DFT results

crystal; symmetry; case; theory; calculated E_gap [eV]; experiment
SnSbSe2; P21/m; -; hybrid DFT (HSE06); 0.00; -
MgS; P63mc; -; hybrid DFT (HSE06); 4.55; -
monoclinic F5GaMg; C2/c; -3.6% isotropic strain within the (100) plane; GW (G₀W₀@HSE06); 10.91; -
monoclinic Ag5Sc; C2/m; (010) biaxial strain, ε_∥ = +2%, ε_⊥ = 0; hybrid DFT (HSE06); 0.00; -
orthorhombic Co2Cu3Ni2; Imm2; -1% [001] uniaxial strain; hybrid DFT (HSE06); 0.00; -
monoclinic Nb6C5; C2/m; -; HISS+SOC; 0.00; Nb6C5 (phase not stated): band gap = 0 eV (a metal, no gap)
RhPt5Ag4; P4/mmm; -; HISS; 0.00; -
hexagonal Cl2FLa; P63/mmc; -; DFT-LDA; 4.02; -